rearranged fluorinated rutile TiO2(110) with F at terminal and bridging sites, after HF adsorption to a coverage of 1.7 nm⁻², removal of one surface atom as TiF4(g), 1.15 nm^2 surface supercell by HSE06//r2SCAN+rVV10 (remark: not checked against measurements; a rebuilt layer, which a real surface needn't reach; an upper bound; sensitive to the slab's thickness) => removal energy (at the easiest site found, with any ligands taken from the surface) 1.62 eV
H-covered Cu(111) at a coverage of 18.2 H atoms/nm², starting from the clean surface, removal of one surface atom as CuH(g), 0.66 nm^2 surface supercell by RPBE//r2SCAN+rVV10 (remark: not checked against measurements; an upper bound) => removal energy (at the easiest site found, with any ligands taken from the surface) 2.93 eV
Cl-terminated Si(111) (one Cl per top Si atom) with 5.2 Cl per nm² replaced by F, removal of one surface atom as SiF(g), 1.15 nm^2 surface supercell by r2SCAN+rVV10 (remark: not checked against measurements; an upper bound) => removal energy (at the easiest site found, with any ligands taken from the surface) 6.16 eV
α-SiO2(0001) (quartz, bare siloxane termination + 2.8 adsorbed HF per nm²), removal of one surface atom as H2O(g), 1.44 nm^2 surface supercell by RPBE//r2SCAN+rVV10 (remark: not checked against measurements; a rebuilt layer, which a real surface needn't reach; an upper bound) => removal energy (at the easiest site found, with any ligands taken from the surface) 1.52 eV
O/RuAl(110) with 4.0 O atoms nm⁻² adsorbed on the originally clean surface, removal of one surface atom as AlO(g), 1.00 nm^2 surface supercell by r2SCAN+rVV10 (remark: not checked against measurements; an upper bound; r2SCAN+rVV10's magnetism here may be an artefact; this coverage is unstable against its neighbours, or a lower structure was missed) => removal energy (at the easiest site found, with any ligands taken from the surface) 7.42 eV
initially clean diamond(100)-(2×1) with symmetric dimers after adsorption of 7.9 F atoms per nm², removal of one surface atom as CF2(g), 1.01 nm^2 surface supercell by HSE06//r2SCAN+rVV10 (remark: not checked against measurements; an upper bound; r2SCAN+rVV10's magnetism here may be an artefact) => removal energy (at the easiest site found, with any ligands taken from the surface) 8.35 eV
TiN(100), initially unterminated, after 1.4 N/nm² were exchanged for 2 O each, removal of one surface atom as TiO(g), 0.71 nm^2 surface supercell by r2SCAN+rVV10 (remark: not checked against measurements; a rebuilt layer, which a real surface needn't reach; an upper bound) => removal energy (at the easiest site found, with any ligands taken from the surface) 6.84 eV
surface formed by adsorbing HBr on bare MgO(100) at an areal density of 8.5 nm⁻², removal of one surface atom as H2O(g), 1.41 nm^2 surface supercell by RPBE//r2SCAN+rVV10 (remark: not checked against measurements; a rebuilt layer, which a real surface needn't reach; an upper bound) => removal energy (at the easiest site found, with any ligands taken from the surface) 1.66 eV
N-covered Ir(111) at a coverage of 15.7 N atoms/nm², starting from the clean surface, removal of one surface atom as Ir(g), 0.76 nm^2 surface supercell by r2SCAN+rVV10 (remark: not checked against measurements; a rebuilt layer, which a real surface needn't reach; an upper bound) => removal energy (at the easiest site found, with any ligands taken from the surface) 8.93 eV
H-adsorbed NiSi(010) (3.5 atoms/nm² on the bare surface, Pnma setting with b shortest), removal of one surface atom as SiH4(g), 1.13 nm^2 surface supercell by r2SCAN+rVV10 (remark: not checked against measurements; an upper bound; the starting surface has a lower form) => removal energy (at the easiest site found, with any ligands taken from the surface) 3.88 eV
Si0.5Ge0.5(100)-(2×1), one H per dimer atom, with 3.3 HCl nm⁻² adsorbed, removal of one surface atom as SiCl4(g), 1.23 nm^2 surface supercell by RPBE//r2SCAN+rVV10 (remark: not checked against measurements; a rebuilt layer, which a real surface needn't reach; an upper bound; one random arrangement of the alloy) => removal energy (at the easiest site found, with any ligands taken from the surface) -0.50 eV
rearranged form of bare C54-TiSi2(001), after adsorbing 5.1 H per nm², removal of one surface atom as SiH4(g), 1.57 nm^2 surface supercell by rev-vdW-DF2//r2SCAN+rVV10 (remark: not checked against measurements; an upper bound) => removal energy (at the easiest site found, with any ligands taken from the surface) 1.55 eV